Relaxed structures from a DFT study of these cases:
- the etch step (*Ge)(*GeF)GeF2 + Cl2(g) → (*Ge)GeClF2 + *GeClF (Cl2 breaking the Ge-Ge chain bond; once the site has reacted with 1 F2) on Ge(110), with one F on each top Ge atom
- the etch step Cl2(g) → Cl (on its neighbour Ge) + Cl (on the site's own Ge), with the surface's Ge-Ge (the named bond) parted (the first reaction of Cl2 near the Ge-Ge chain bond of (*Ge)(*GeF)GeF2; once the site has reacted with 1 F2) on Ge(110), with one F on each top Ge atom

They can include metastable forms and reference structures, such as a clean host or a free molecule. Learned potentials proposed many of the starting structures, and made any amorphous part.

A slab (F14Ge60H12), relaxed in r2SCAN+rVV10 with the first 24 atoms held:
86
Lattice="11.9997 0 0 0 11.3135 0 0 0 25" pbc="T T F"
H 2 0.518 6
H 6 0.518 6
H 10 0.518 6
H 0 3.724 6
H 4 3.724 6
H 8 3.724 6
H 2 6.175 6
H 6 6.175 6
H 10 6.175 6
H 0 9.381 6
H 4 9.381 6
H 8 9.381 6
Ge 2 1.414 7.253
Ge 6 1.414 7.253
Ge 10 1.414 7.253
Ge 0 2.828 7.253
Ge 4 2.828 7.253
Ge 8 2.828 7.253
Ge 2 7.071 7.253
Ge 6 7.071 7.253
Ge 10 7.071 7.253
Ge 0 8.485 7.253
Ge 4 8.485 7.253
Ge 8 8.485 7.253
Ge 9.996 0.005 9.234
Ge 0.004 4.237 9.234
Ge 7.998 4.248 9.233
Ge 4 4.253 9.224
Ge 10.006 5.649 9.223
Ge 1.994 5.661 9.247
Ge 6.002 5.661 9.235
Ge 3.997 9.894 9.235
Ge 8.006 9.895 9.247
Ge 11.993 9.906 9.224
Ge 2.001 11.308 9.233
Ge 5.999 11.303 9.222
Ge 2.006 1.413 11.224
Ge 6.002 1.413 11.198
Ge 9.99 1.423 11.226
Ge 0.008 2.82 11.226
Ge 3.997 2.829 11.202
Ge 7.992 2.83 11.225
Ge 10.01 7.05 11.215
Ge 1.976 7.082 11.248
Ge 6.009 7.084 11.222
Ge 3.988 8.472 11.224
Ge 8.024 8.472 11.246
Ge 11.989 8.505 11.216
Ge 3.996 4.317 13.129
Ge 6.007 11.237 13.122
Ge 2.027 0.016 13.232
Ge 9.97 0.032 13.231
Ge 0.028 4.21 13.232
Ge 7.971 4.228 13.232
Ge 10.017 5.593 13.182
Ge 6.01 5.689 13.224
Ge 3.99 9.87 13.226
Ge 11.982 9.963 13.183
Ge 1.975 5.705 13.281
Ge 8.025 9.848 13.278
Ge 10.045 7.023 15.135
Ge 11.952 8.533 15.137
Ge 9.978 1.458 15.233
Ge 0.013 2.783 15.234
Ge 5.993 7.086 15.244
Ge 4.006 8.469 15.244
Ge 6.322 1.018 15.268
Ge 2.031 1.396 15.27
Ge 7.962 2.847 15.271
Ge 3.673 3.222 15.278
Ge 1.942 7.188 15.292
Ge 8.055 8.369 15.291
F 4.792 0.859 16.092
F 5.192 3.37 16.121
F 2.803 4.478 16.104
F 7.187 11.08 16.107
F 10.118 5.952 16.497
F 11.873 9.603 16.5
F 2.027 0.33 16.626
F 9.997 0.402 16.605
F 11.995 3.84 16.605
F 7.964 3.906 16.631
F 5.901 6.025 16.611
F 4.096 9.52 16.619
F 1.677 6.546 16.875
F 8.326 9.018 16.871

A slab (Cl2F14Ge60H12), relaxed in r2SCAN+rVV10 with the first 24 atoms held:
88
Lattice="11.9997 0 0 0 11.3135 0 0 0 27.5" pbc="T T F"
H 2 0.518 6
H 6 0.518 6
H 10 0.518 6
H 0 3.724 6
H 4 3.724 6
H 8 3.724 6
H 2 6.175 6
H 6 6.175 6
H 10 6.175 6
H 0 9.381 6
H 4 9.381 6
H 8 9.381 6
Ge 2 1.414 7.253
Ge 6 1.414 7.253
Ge 10 1.414 7.253
Ge 0 2.828 7.253
Ge 4 2.828 7.253
Ge 8 2.828 7.253
Ge 2 7.071 7.253
Ge 6 7.071 7.253
Ge 10 7.071 7.253
Ge 0 8.485 7.253
Ge 4 8.485 7.253
Ge 8 8.485 7.253
Ge 9.996 0.005 9.237
Ge 0.002 4.237 9.237
Ge 7.999 4.248 9.231
Ge 3.999 4.255 9.221
Ge 1.993 5.662 9.248
Ge 6.003 5.662 9.235
Ge 10.005 5.651 9.226
Ge 3.998 9.895 9.235
Ge 8.006 9.893 9.249
Ge 11.993 9.907 9.223
Ge 2.001 11.307 9.233
Ge 6 11.303 9.225
Ge 2.005 1.412 11.224
Ge 6.001 1.411 11.205
Ge 9.99 1.417 11.235
Ge 0.007 2.818 11.23
Ge 3.997 2.826 11.193
Ge 7.995 2.825 11.216
Ge 1.976 7.087 11.246
Ge 6.014 7.082 11.225
Ge 10.01 7.054 11.22
Ge 3.994 8.471 11.223
Ge 11.987 8.508 11.216
Ge 8.022 8.479 11.256
Ge 3.99 4.319 13.112
Ge 2.026 0.007 13.228
Ge 0.033 4.209 13.237
Ge 7.983 4.222 13.218
Ge 10.02 5.594 13.186
Ge 6.014 5.674 13.22
Ge 3.993 9.871 13.222
Ge 11.977 9.964 13.185
Ge 5.993 11.261 13.152
Ge 9.963 0.032 13.25
Ge 1.975 5.709 13.277
Ge 8.01 9.854 13.296
Ge 10.048 7.022 15.146
Ge 11.955 8.53 15.136
Ge 0.045 2.78 15.242
Ge 5.987 7.067 15.239
Ge 4.012 8.466 15.234
Ge 6.357 1.039 15.309
Ge 2.058 1.38 15.269
Ge 10.006 1.461 15.259
Ge 7.995 2.857 15.26
Ge 3.691 3.213 15.251
Ge 1.949 7.188 15.29
Ge 8.045 8.353 15.301
F 7.298 11.061 16.006
F 5.231 3.366 16.06
F 2.828 4.449 16.114
F 4.889 0.841 16.22
F 10.155 5.961 16.515
F 11.882 9.598 16.502
F 2.062 0.321 16.631
F 10.031 0.412 16.637
F 0.026 3.831 16.619
F 7.967 4.015 16.551
F 5.865 6.032 16.625
F 4.117 9.51 16.615
F 1.7 6.531 16.87
F 8.268 8.968 16.905
Cl 7.427 1.936 18.377
Cl 7.326 0.107 19.155

A slab (Cl2F14Ge60H12), relaxed in r2SCAN+rVV10 with the first 24 atoms held:
88
Lattice="11.9997 0 0 0 11.3135 0 0 0 27.5" pbc="T T F"
H 2 0.518 6
H 6 0.518 6
H 10 0.518 6
H 0 3.724 6
H 4 3.724 6
H 8 3.724 6
H 2 6.175 6
H 6 6.175 6
H 10 6.175 6
H 0 9.381 6
H 4 9.381 6
H 8 9.381 6
Ge 2 1.414 7.253
Ge 6 1.414 7.253
Ge 10 1.414 7.253
Ge 0 2.828 7.253
Ge 4 2.828 7.253
Ge 8 2.828 7.253
Ge 2 7.071 7.253
Ge 6 7.071 7.253
Ge 10 7.071 7.253
Ge 0 8.485 7.253
Ge 4 8.485 7.253
Ge 8 8.485 7.253
Ge 9.996 0.002 9.232
Ge 0.002 4.238 9.238
Ge 7.998 4.25 9.227
Ge 4 4.255 9.22
Ge 1.993 5.663 9.248
Ge 6.002 5.663 9.235
Ge 10.004 5.653 9.227
Ge 3.999 9.894 9.234
Ge 11.993 9.905 9.224
Ge 2.001 11.306 9.233
Ge 6 11.303 9.228
Ge 8.005 9.892 9.25
Ge 2.004 1.413 11.222
Ge 6.001 1.408 11.212
Ge 9.989 1.417 11.223
Ge 0.006 2.818 11.231
Ge 3.998 2.824 11.19
Ge 7.994 2.823 11.206
Ge 1.975 7.091 11.245
Ge 6.015 7.08 11.228
Ge 10.008 7.053 11.224
Ge 3.996 8.472 11.222
Ge 11.984 8.509 11.219
Ge 8.02 8.482 11.261
Ge 3.991 4.323 13.103
Ge 2.024 0.004 13.223
Ge 9.956 0.038 13.236
Ge 0.033 4.21 13.24
Ge 7.984 4.209 13.21
Ge 10.017 5.591 13.191
Ge 6.02 5.669 13.223
Ge 3.994 9.873 13.221
Ge 11.971 9.969 13.187
Ge 5.993 11.269 13.172
Ge 1.975 5.709 13.271
Ge 8.008 9.853 13.305
Ge 11.958 8.53 15.136
Ge 10.008 1.459 15.244
Ge 0.046 2.776 15.243
Ge 3.685 3.213 15.236
Ge 10.053 7.02 15.152
Ge 5.989 7.063 15.244
Ge 4.014 8.463 15.227
Ge 6.362 1.043 15.339
Ge 2.058 1.375 15.262
Ge 7.998 2.867 15.266
Ge 1.951 7.186 15.279
Ge 8.049 8.348 15.312
F 5.224 3.366 16.048
F 7.308 11.064 16.026
F 2.814 4.436 16.107
F 4.903 0.847 16.268
F 7.984 4.079 16.497
F 10.188 5.965 16.522
F 11.913 9.573 16.522
F 2.065 0.324 16.631
F 10.061 0.345 16.571
F 0.02 3.799 16.641
F 5.841 6.034 16.63
F 4.115 9.513 16.604
F 1.698 6.527 16.858
F 8.274 8.964 16.914
Cl 6.909 1.799 18.524
Cl 8.81 2.208 18.954

A slab (Cl2F14Ge60H12), relaxed in r2SCAN+rVV10 with the first 24 atoms held:
88
Lattice="11.9997 0 0 0 11.3135 0 0 0 27.5" pbc="T T F"
H 2 0.518 6
H 6 0.518 6
H 10 0.518 6
H 0 3.724 6
H 4 3.724 6
H 8 3.724 6
H 2 6.175 6
H 6 6.175 6
H 10 6.175 6
H 0 9.381 6
H 4 9.381 6
H 8 9.381 6
Ge 2 1.414 7.253
Ge 6 1.414 7.253
Ge 10 1.414 7.253
Ge 0 2.828 7.253
Ge 4 2.828 7.253
Ge 8 2.828 7.253
Ge 2 7.071 7.253
Ge 6 7.071 7.253
Ge 10 7.071 7.253
Ge 0 8.485 7.253
Ge 4 8.485 7.253
Ge 8 8.485 7.253
Ge 9.997 0.004 9.235
Ge 0.002 4.238 9.236
Ge 3.999 4.254 9.223
Ge 7.998 4.252 9.225
Ge 1.993 5.663 9.248
Ge 6.001 5.663 9.235
Ge 10.006 5.652 9.225
Ge 3.997 9.894 9.235
Ge 8.006 9.894 9.248
Ge 11.994 9.907 9.222
Ge 2.001 11.308 9.233
Ge 5.999 11.301 9.222
Ge 2.005 1.416 11.223
Ge 6.001 1.412 11.198
Ge 9.989 1.42 11.229
Ge 0.006 2.819 11.229
Ge 3.998 2.829 11.199
Ge 7.993 2.826 11.204
Ge 1.976 7.086 11.248
Ge 6.01 7.085 11.225
Ge 10.01 7.053 11.22
Ge 3.99 8.475 11.226
Ge 11.987 8.509 11.216
Ge 8.023 8.477 11.252
Ge 3.994 4.319 13.124
Ge 6.003 11.255 13.137
Ge 2.027 0.016 13.228
Ge 9.963 0.034 13.242
Ge 0.026 4.211 13.236
Ge 7.975 4.219 13.205
Ge 10.013 5.594 13.186
Ge 6.014 5.681 13.221
Ge 3.993 9.877 13.224
Ge 11.979 9.971 13.18
Ge 1.974 5.706 13.279
Ge 8.016 9.849 13.291
Ge 10.048 7.024 15.145
Ge 11.951 8.537 15.129
Ge 9.984 1.465 15.247
Ge 0.025 2.782 15.24
Ge 5.986 7.074 15.243
Ge 4.008 8.471 15.235
Ge 6.335 1.038 15.291
Ge 2.041 1.391 15.268
Ge 7.974 2.863 15.251
Ge 3.679 3.22 15.27
Ge 1.943 7.193 15.285
Ge 8.048 8.358 15.304
F 7.239 11.056 16.034
F 4.826 0.83 16.137
F 5.206 3.348 16.109
F 2.822 4.468 16.12
F 7.992 4.066 16.49
F 10.171 5.979 16.523
F 11.869 9.607 16.494
F 2.038 0.329 16.628
F 9.979 0.42 16.631
F 0.012 3.833 16.617
F 5.85 6.034 16.624
F 4.102 9.506 16.623
F 1.684 6.544 16.867
F 8.29 8.99 16.897
Cl 7.359 1.582 18.354
Cl 6.555 3.18 19.224

A slab (Cl2F14Ge60H12), relaxed in r2SCAN+rVV10 with the first 24 atoms held:
88
Lattice="11.9997 0 0 0 11.3135 0 0 0 25" pbc="T T F"
H 2 0.518 6
H 6 0.518 6
H 10 0.518 6
H 0 3.724 6
H 4 3.724 6
H 8 3.724 6
H 2 6.175 6
H 6 6.175 6
H 10 6.175 6
H 0 9.381 6
H 4 9.381 6
H 8 9.381 6
Ge 2 1.414 7.253
Ge 6 1.414 7.253
Ge 10 1.414 7.253
Ge 0 2.828 7.253
Ge 4 2.828 7.253
Ge 8 2.828 7.253
Ge 2 7.071 7.253
Ge 6 7.071 7.253
Ge 10 7.071 7.253
Ge 0 8.485 7.253
Ge 4 8.485 7.253
Ge 8 8.485 7.253
Ge 2.005 0 9.229
Ge 9.985 0.016 9.239
Ge 4.01 4.247 9.222
Ge 11.988 4.229 9.229
Ge 1.987 5.63 9.2
Ge 6.017 5.647 9.232
Ge 9.996 5.654 9.245
Ge 4.01 9.912 9.216
Ge 7.999 9.907 9.237
Ge 11.987 9.926 9.213
Ge 6.004 0.02 9.276
Ge 8.001 4.221 9.263
Ge 1.96 7.094 11.128
Ge 3.999 8.418 11.132
Ge 2.016 1.419 11.219
Ge 9.994 1.413 11.249
Ge 0.001 2.81 11.218
Ge 3.995 2.855 11.225
Ge 6.033 7.065 11.217
Ge 10.015 7.068 11.245
Ge 8.022 8.487 11.221
Ge 11.986 8.518 11.189
Ge 5.988 1.435 11.315
Ge 8.001 2.839 11.308
Ge 3.958 4.41 13.105
Ge 1.925 5.707 13.102
Ge 3.958 9.74 13.139
Ge 0.002 4.228 13.192
Ge 0.022 9.926 13.187
Ge 8.019 9.857 13.247
Ge 5.927 11.15 13.204
Ge 2.064 11.272 13.179
Ge 9.998 11.307 13.239
Ge 7.981 4.28 13.299
Ge 6.007 5.729 13.267
Ge 10.025 5.658 13.257
F 5.677 2.523 14.863
Ge 3.957 3.063 15.107
Ge 1.956 7.043 15.118
Ge 2.146 1.397 15.157
Ge 0.159 2.781 15.159
Ge 10.089 7.119 15.241
Ge 3.937 8.391 15.184
Ge 0.044 8.517 15.167
Ge 10.162 1.364 15.263
Ge 6.027 7.158 15.293
Ge 8.095 8.451 15.264
Ge 8.583 3.207 15.464
Ge 5.964 0.282 15.628
F 9.932 4.352 15.708
F 7.63 0.707 15.911
F 6.071 9.899 16.104
F 1.93 5.915 16.436
F 3.535 9.544 16.427
F 4.114 4.023 16.516
F 0.153 9.566 16.539
F 10.279 0.339 16.642
F 1.986 0.488 16.618
F 0.373 3.68 16.625
F 6.01 6.116 16.678
F 8.497 9.398 16.662
F 10.192 6.531 16.87
Cl 7.495 3.548 17.24
Cl 4.892 1.012 17.305

A slab (Cl2F14Ge60H12), relaxed in r2SCAN+rVV10 with the first 24 atoms held:
88
Lattice="11.9997 0 0 0 11.3135 0 0 0 25" pbc="T T F"
H 2 0.518 6
H 6 0.518 6
H 10 0.518 6
H 0 3.724 6
H 4 3.724 6
H 8 3.724 6
H 2 6.175 6
H 6 6.175 6
H 10 6.175 6
H 0 9.381 6
H 4 9.381 6
H 8 9.381 6
Ge 2 1.414 7.253
Ge 6 1.414 7.253
Ge 10 1.414 7.253
Ge 0 2.828 7.253
Ge 4 2.828 7.253
Ge 8 2.828 7.253
Ge 2 7.071 7.253
Ge 6 7.071 7.253
Ge 10 7.071 7.253
Ge 0 8.485 7.253
Ge 4 8.485 7.253
Ge 8 8.485 7.253
Ge 2.014 0.01 9.247
Ge 9.98 0.011 9.234
Ge 0.001 4.221 9.227
Ge 4.007 4.219 9.24
Ge 1.998 5.631 9.199
Ge 5.998 5.647 9.243
Ge 10.002 5.627 9.2
Ge 4.018 9.921 9.224
Ge 7.986 9.912 9.229
Ge 11.994 9.948 9.207
Ge 6.008 0.037 9.286
Ge 7.992 4.217 9.269
Ge 1.955 7.146 11.09
Ge 10.027 7.109 11.114
Ge 0.003 2.775 11.2
Ge 5.994 7.072 11.234
Ge 3.987 8.483 11.189
Ge 8.009 8.458 11.186
Ge 11.984 8.559 11.189
Ge 2.015 1.388 11.279
Ge 9.991 1.384 11.26
Ge 4.005 2.823 11.251
Ge 8.004 2.825 11.313
Ge 6.009 1.397 11.367
Ge 1.919 5.743 13.027
Ge 0.002 4.253 13.118
Ge 3.925 4.42 13.088
Ge 10.059 5.702 13.061
Ge 8.043 4.376 13.232
Ge 3.958 9.81 13.228
Ge 8.046 9.756 13.239
Ge 5.988 5.719 13.28
Ge 0.019 9.866 13.275
Ge 6.02 11.111 13.284
Ge 2.008 11.304 13.318
Ge 9.983 11.253 13.252
F 4.46 1.671 14.098
F 6.601 2.334 14.981
Ge 3.656 3.016 15.035
Ge 11.87 2.875 15.116
Ge 1.991 6.958 15.102
Ge 10.056 6.983 15.098
Ge 9.951 1.419 15.211
Ge 0.022 8.371 15.246
Ge 3.924 8.383 15.217
Ge 1.794 1.464 15.311
Ge 8.192 3.087 15.326
Ge 5.989 7.111 15.33
Ge 8.09 8.34 15.264
Ge 6.126 0.196 15.705
F 4.664 3.713 16.244
F 2.117 5.629 16.241
F 6.069 9.787 16.164
F 10.052 5.758 16.341
F 7.708 0.482 16.369
F 3.467 9.442 16.522
F 10.325 0.503 16.629
F 11.917 3.85 16.555
F 0.047 9.398 16.638
F 5.939 6.115 16.746
F 8.575 9.25 16.661
F 1.706 0.568 16.781
Cl 4.773 0.923 17.166
Cl 7.907 3.842 17.271
